Calculated properties

crystal, space group, case, theory, remark, result
BaIn2P2, P63/mmc, -, HSE06, -, calculated least direct gap 0.71 eV; calculated band gap with spin-orbit coupling 0.71 eV
HfTi5C5, C2/m, chromium dissolved at low concentration, r²SCAN, -, heat of solution of Cr 1.11 eV; heat of solution of Cr at saturation 1.11 eV; change of volume by one atom of Cr -1.8 Å³
Au4Sb2O5, Pnna, (100) surface, r²SCAN, -, surface energy 0.38 J/m2
NdAg6Zn6, Immm, -, r²SCAN, 4f levels left out, calculated band gap 0.00 eV
Pb2BrClF2, P4/nmm, -, HSE06, -, calculated least direct gap 3.79 eV; calculated band gap with spin-orbit coupling 3.42 eV
CsSnSbTe3, P21/m, "light: sun, lifetime: 1, gap: G0W0, bands: semilocal", AMSET (on r²SCAN's bands), -, mobility of electrons in the cell 31.0 cm²/(V s); mobility of holes in the cell 14.1 cm²/(V s)
AgInAl4Se8, C2, (021) surface, r²SCAN, -, surface energy 0.51 J/m2
Rh5Al2Si, Pbam, -, r²SCAN, -, mean energy of a set of vacancies 1.83 eV
Hf3P, P42/n, (0 0 1) face, r²SCAN, -, work function 3.92 eV
CaRhBi, Pnma, -, PBEsol, -, density 8.65 g/cm³; energy above competing phases 12 meV/atom; states at Fermi level 0.52 per eV per atom
Ba3CaCr4(PO4)8, C2, -, r²SCAN+U, -, volume 12.9 Å³/atom
TmNi4In, F-43m, -, r²SCAN, -, bulk modulus 155 GPa